Crystal; Space group; Theory; Result
W2VC2Si; Amm2; HSEsol+SOC; mean density of states in a window of roughly ±0.2 eV centred on EF 0.380 states/eV per atom
PtIn₂; Fm3̄m; r²SCAN; E_f -0.6 eV per atom